Q: What does PBEsol give for CaGa3Al (I4mm)?
A: The E_f is -0.3 eV atom⁻¹.